DFT results

With a mean-field microkinetic model on r²SCAN+rVV10//rev-vdW-DF2 (worse than guessing on published processes), we obtain for thermal ALD of CoSi2 on Si-terminated CoSi2(111) from Co(EtCp)2, then SiCl4, then H2 (doses: 10 Pa for 2 s then 100 Pa for 10 s then 100 Pa for 10 s, with 5 s purges) (remark: this model missed its lab check; growth from the precursor alone may be false; the model has no sink for the precursor's carbon, so any that stays limits growth; no growth of CoSi2, with solid SiC favoured; that may be false, as this functional puts deposition too far uphill) a net Co growth per cycle (100 °C) of 0.00 atoms/nm², a net Si growth per cycle (100 °C) of 0.00 atoms/nm², a net Co growth per cycle (200 °C) of 0.00 atoms/nm² and a net Si growth per cycle (200 °C) of 0.00 atoms/nm².
Calculations on thermal ALD of CoSi on Co/Si-terminated CoSi(100) using Co(acac)3 followed by SiH3N(CH3)2 (doses: 10 Pa for 2 s then 100 Pa for 10 s, with 5 s purges, acac: acetylacetonate) with a mean-field microkinetic model on optB88-vdW//rev-vdW-DF2 (worse than guessing on published processes) (remark: this model missed its lab check; the model has no sink for the precursor's carbon, so any that stays limits growth; no growth of CoSi, with solid SiO2 favoured; that may be false, as this functional puts deposition too far uphill; not yet steady) yield a net Co growth per cycle (100 °C) of 0.00 atoms/nm² and a net Si growth per cycle (100 °C) of 0.00 atoms/nm².